Calculated properties

## Si-Si scission by OH⁻(aq) (Si model cluster: SiH(SiH3)2-SiH3), 1 further explicit water, etchant at 1 mol/L, associative path
ωB97M-V/C-PCM//B3LYP-D4 results
remark: this method missed its lab check; with so few waters the separated reactants lie too high, so the etchant seems too reactive
Gibbs energy of the reactant complex relative to the separated reactants (25 °C): 32.6 kJ/mol
Gibbs energy of the first transition state relative to the separated reactants (Si-O forms, 25 °C): 16.5 kJ/mol
Gibbs energy of the first intermediate relative to the separated reactants (adduct, 25 °C): -13.3 kJ/mol
Gibbs energy of the second transition state relative to the separated reactants (Si-Si breaks, 25 °C): 2.9 kJ/mol
Gibbs energy of the second intermediate relative to the separated reactants (with the bond broken and a new group on the center, 25 °C): -5.7 kJ/mol
Gibbs energy of the third transition state relative to the separated reactants (H transfer, 25 °C): -0.8 kJ/mol

## beta-Si3N4 (0001) surface bearing 6.0 NH2 and 6.0 NH per nm², etch step (*N)SiF3 + HCl(g) + H2O(g) → *NH + H2O(g) + SiClF3(g) (HCl breaking the last Si-N back bond, with H2O as the proton's relay; once the site has reacted with 2 HF; the site also has a dative bond), 1.50 nm² cell
HSE06-D3(BJ)//r²SCAN+rVV10 results
remark: r2SCAN+rVV10 missed its lab check on barriers; a higher saddle may lie on the way; other bonds change too; the reference surface relaxed to a lower form; the saddle covers only a later part of the step
activation barrier (from the adsorbed state): 1.45 eV
transition-state energy (relative to the separated reactants): -0.27 eV
overall barrier (largest rise from any state to a later one, desorption included): 1.75 eV

## fluorinated m-HfO2(-111) with 18.3 F/nm², ligand transfer F* + SiCl(CH3)3 → Cl* + SiF(CH3)3, which hands Cl to a top Hf atom (originally bonded to 5 F and 3 O), 1.31 nm² cell
transition-state theory on HSE06-D3(BJ)//r²SCAN+rVV10 results
remark: r2SCAN+rVV10 missed its lab check on barriers; a lower path may exist; a surface atom is also pulled from its site; the starting site has a lower form; the surface is metastable, as it has a lower form
log10 of the rate of crossing the barrier in s⁻¹ (from the gas at 1 Torr, per free site, 150 °C): -11.2
log10 of the rate of crossing the barrier in s⁻¹ (from the gas at 1 Torr, per free site, 250 °C): -9.1
log10 of the rate of crossing the barrier in s⁻¹ (from the gas at 1 Torr, per free site, 350 °C): -7.6
log10 of the rate constant of crossing the barrier in s⁻¹ (from the adsorbed state, 150 °C): -7.5
log10 of the rate constant of crossing the barrier in s⁻¹ (from the adsorbed state, 250 °C): -3.9
log10 of the rate constant of crossing the barrier in s⁻¹ (from the adsorbed state, 350 °C): -1.4

## a-GaZnO (Ga:Zn = 2:1), O atom (bonded to 3 Ga at 1.86 to 1.92 Å), defect-free, quenched sample 5
r2SCAN results
remark: such values missed their lab check; a learned potential made the glass
quadrupole coupling C_Q of ¹⁷O: 5.27 MHz
field-gradient asymmetry η: 0.37

## clean Si0.5Ge0.5(100)-p(2×2) with buckled dimers, C atom (in C4H10Ga; bonded to 3 H and C; one of 2 alike) of reacted GaEt3 (split into C4H10Ga (on Ge) and C2H5 (on Si)), coverage 0.82 per nm²
PBEsol ΔSCF on r²SCAN+rVV10 geometries results
remark: its lab check passed, but had no case like this; one random arrangement of the alloy; other products may be lower
core-level C 1s binding energy (from the vacuum level of the adsorbate-free surface, calibrated to one measured line): 289.42 eV

## a-GaZnO (Ga:Zn = 1:1), O atom (bonded to 2 Ga and 2 Zn; to 2 Ga and 1 Zn without the defect; 2.90 Å from the defect) at interstitial H (charge +1; as a hydroxyl; nearest metals Zn at 2.5 Å, Ga at 2.5 Å, Zn at 2.5 Å, Zn at 2.6 Å and Ga at 2.8 Å)
HSE06 on r²SCAN geometries results
remark: such values missed their lab check; a learned potential made the glass; includes a lasting rearrangement of the glass
quadrupole coupling C_Q of ¹⁷O: -2.75 MHz

## (0001)-oriented crystalline SiO2 (α-quartz) with 9.7 geminal surface hydroxyls per nm², O atom (in a molecule with no bond to the surface; bonded to C; accepting 2 H bonds from O) of intact adsorbed acetic acid, coverage 0.70 per nm²
r²SCAN ΔSCF on r²SCAN+rVV10 geometries results
remark: its lab check passed, but had no case like this
core-level O 1s binding energy (from the vacuum level of the adsorbate-free surface, calibrated to one measured line): 538.61 eV
core-level O 1s binding-energy shift (relative to the substrate's own line): 0.61 eV
initial-state part of the O 1s shift (relative to the substrate's own line): 0.46 eV
final-state (screening) part of the O 1s shift (relative to the substrate's own line): 0.15 eV

## interstitial H in amorphous In-Ga-Zn oxide (In:Ga:Zn = 3:2:1), 174-atom sample no. 1, Fermi level at the conduction band minimum, against ½H2
r2SCAN results
remark: a learned potential made the glass; the activation energy is too high, to judge by measurements
lowest formation energy plus long-range migration barrier (charge +1): -0.07 eV

## SiH2I2* → SiHI2* + H* on I-precovered, Si-terminated tetragonal MoSi2(112) (5.6 I/nm²), 1.24 nm² cell
rev-vdW-DF2 results
remark: this method missed its lab check on clean surfaces' barriers; the barrier may be far too high, as the path may not begin at the reactant's lowest pose; the surface itself rearranges; the layer rearranges into a higher form than its reference, and a lower one may exist; the search may have missed a lower arrangement of the layer; the clean surface was searched harder than the layer
energy of the transition state less that on the clean surface, both relative to the gas: 1.38 eV

## Al(CH3)* + H* → CH4* + Al* on NiAl(100) (Al termination)
harmonic transition-state theory on r²SCAN+rVV10//rev-vdW-DF2 results
remark: the same calculation in rev-vdW-DF2 missed its lab check on barriers
log10 of the forward rate constant in s⁻¹ (200 °C, per site at unit coverages): -7.5
log10 of the forward rate constant in s⁻¹ (300 °C, per site at unit coverages): -4.0
log10 of the forward rate constant in s⁻¹ (400 °C, per site at unit coverages): -1.5
log10 of the backward rate constant in s⁻¹ (300 °C, per site at unit coverages): -0.6

## silicon vacancy close to the Si(111)/SiO2 interface, 8.0 Å into the Si from interface 1, at a site bonded to 4 Si
HSE06 results
remark: one site in one model; a metastable level; a nearby site is lower; a lower state of another sort isn't counted; this method missed its lab check
vertical level above valence band of Si (charge 0 to -1): 1.01 eV
relaxation energy after the vertical transition (charge 0 to -1): 0.14 eV
vertical level above valence band of Si (charge -1 to 0): 0.60 eV
relaxation energy after the vertical transition (charge -1 to 0): 0.27 eV
mass-weighted displacement ΔQ between the charge states (0/-1): 4.1 amu^½ Å

## amorphous indium gallium zinc oxide with an atomic ratio of In:Ga:Zn = 1:1:2, Ga atom (neighbours O at 1.82, 1.83 and 1.84 Å; nearest metal Zn at 2.82 Å; 1.81 Å from the defect) with the most spin in its sphere at an O vacancy with one H 3.4 Å away (charge 0; as H on metal; the missing O was bonded to 1 Ga and 3 Zn; the metals nearest to the vacant site are Zn at 1.8 Å, Ga at 1.8 Å, Zn at 2.9 Å, Zn at 3.4 Å and Zn at 3.4 Å)
LAK on r²SCAN geometries results
remark: not checked against measurements; a learned potential made the glass; the isotropic part lacks core polarization; this form is never the stable one in HSE06
isotropic ⁶⁹Ga hyperfine coupling: 919 MHz
principal ⁶⁹Ga hyperfine value (smallest in size): 858 MHz
principal ⁶⁹Ga hyperfine value (middle in size): 860 MHz
principal ⁶⁹Ga hyperfine value (largest in size): 1039 MHz

## Si(111) with a monolayer of Br (one on each outermost Si atom), etch step (*Si)3SiBr + H2O(g) + H2O(g) → (*Si)3Si(OH) + HBr(g) + H2O(g) (H2O replacing Br, with a second H2O as the proton's relay), 1.15 nm² cell
transition-state theory on HSE06-D3(BJ)//r²SCAN+rVV10 results
remark: r2SCAN+rVV10 missed its lab check on barriers
log10 of the rate constant of crossing the barrier in s⁻¹ (from the adsorbed state, 25 °C): -18.6
log10 of the rate constant of crossing the barrier in s⁻¹ (from the adsorbed state, 250 °C): -7.5
log10 of the rate constant of crossing the barrier in s⁻¹ (from the adsorbed state, 600 °C): -1.7

## diffusion of the pair of substitutional P and a vacancy on Al sites in bulk CsCl-type IrAl
PBEsol results
remark: not checked against measurements
migration barrier: 2.56 eV

## GaN, vacancy–Al complex (Vac_Ga–Al_Ga), charge -1, C1 symmetry, atom: the defect's Al, with 4 N as neighbours
r2SCAN results
on-site force constant (stiffest axis, with all other atoms held): 25.5 eV/Å²
on-site force constant (middle axis, with all other atoms held): 20.3 eV/Å²
on-site force constant (softest axis, with all other atoms held): 18.8 eV/Å²

## the reaction SiH3Cl* → SiH2Cl* + H* on Si-terminated TaSi2(10-12) precovered with 3.9 N(CH3)2 per nm², 1.53 nm² cell
harmonic transition-state theory on rev-vdW-DF2 results
remark: this method missed its lab check on clean surfaces' barriers; the saddle has no imaginary mode on a rigid slab; the layer rearranges into a higher form than its reference, and a lower one may exist; any barrier to entering the layer is left out
log10 of the reaction probability per collision from the gas (300 °C, if the layer doesn't block it): -2.3

## GaAs, Li–Be complex (Li_i–Be_Ga), charge 0, atom: As with 1 Be at 2.35 Å, 3 Ga at 2.46 to 2.49 Å and 1 Li at 2.68 Å, 2.3 Å from the defect
r²SCAN ΔSCF results
remark: such values missed their lab check; one k-point can split like atoms by about 0.3 eV
core-level As 3d binding-energy shift (relative to the perfect crystal): -0.09 eV
initial-state part of the As 3d shift (relative to the perfect crystal): -0.12 eV
final-state (screening) part of the As 3d shift (relative to the perfect crystal): 0.03 eV

## bare Ti(0001), surface Ti atom (bonded to 9 Ti, and to N and C of the adsorbate; 0.3 Å above the adsorbate-free surface's top heavy atom) beside reacted SiMe3(NMe2) (split into C5H14NSi (on Ti) and H (on Ti)), coverage 0.84 per nm²
r²SCAN on r²SCAN+rVV10 geometries results
remark: other products may be lower
Bader charge of Ti (ground state): 0.60 e
Bader charge of Ti (with the core hole, counting its charge): 0.04 e

## gaseous MnCp(CO)(CNMe), name: carbonyl(cyclopentadienyl)(methyl isocyanide)manganese
binary-encounter-Bethe (BEB) theory on G0W0 levels//ωB97X-D3(BJ) results
remark: not checked against measurements; a ground state's spin is unsure
peak total electron-impact ionization cross section: 27.5 Å²
electron energy at the peak of the ionization cross section: 78 eV

## surface obtained by adding 10.6 Cl atoms per nm² to bare W(110), recoil ejection of WCl from the surface, kick along the outward normal to the group WCl as a whole, which has 10 W-W bonds to the surface and whose W lies 2.38 Å below the highest atom, 0.85 nm² cell at 0 K
r²SCAN molecular dynamics results
remark: not checked against measurements
outward kinetic energy left to the WCl once it has escaped (estimated after a recoil of 10.86 eV): 0.29 eV
outward kinetic energy left to the WCl once it has escaped (estimated after a recoil of 11.46 eV): 1.57 eV
outward kinetic energy left to the WCl3 once it has escaped (estimated after a recoil of 12.09 eV): 0.44 eV

## bare, unpassivated (0001) surface of the α polymorph of Al2O3, C atom (in C5H7O2; bonded to O and 2 C; one of 2 alike) of reacted acetylacetone (enol) (split into C5H7O2 (on Al) and H (on O)), coverage 0.73 per nm²
HSE06 ΔSCF on r²SCAN+rVV10 geometries results
remark: not checked against measurements; other products may be lower; less sure, as electrons probably drifted into a level that the hole pulls down
core-level C 1s binding-energy shift (relative to C bonded to O and 2 C in gaseous Hacac, C-O 1.25 Å, C-C 1.43 to 1.50 Å): -0.28 eV

## the first transition state in the aqueous cleavage of the Si-N bond of Si(NH2)3-NH2 (a cluster model of silicon nitride) by HF, 2 further explicit waters, etchant at 1 mol/L, associative path; at this point: Si-F forms
ωB97M-V/SMD//B3LYP-D4 results
Si-N Wiberg bond order (bond to the leaving group): 0.79
intrinsic atomic orbital charge on the central Si: 1.75 e
intrinsic atomic orbital charge on the leaving N: -1.06 e
Si-F Wiberg bond order (forming bond): 0.17

## amorphous indium gallium zinc oxide with an atomic ratio of In:Ga:Zn = 2:3:1, O atom (bonded to 3 Ga; 2.85 Å from the defect) at an O vacancy (charge +2; the missing O was bonded to 1 In and 2 Ga; nearest metals Ga at 2.4 Å, In at 2.5 Å, Ga at 3.4 Å, In at 3.4 Å and Ga at 3.4 Å)
r2SCAN results
remark: not checked against measurements; a learned potential made the glass; includes a lasting rearrangement of the glass; without the cell's charged background, about 0.2 eV higher per unit of positive charge; with the core hole its sign may differ
initial-state O 1s binding-energy shift (relative to its element's mean in the defect-free film): 0.07 eV
initial-state O 1s binding-energy shift (relative to the same atom without the defect): 0.23 eV

## B4C (space group No. 8), Bi substituting for C (Bi_C), on the 2a site with 6 B neighbours at a mean 1.74 Å
r²SCAN with HSE06 band edges results
remark: this method missed its lab check
highest stable charge: 1 e
lowest stable charge: -1 e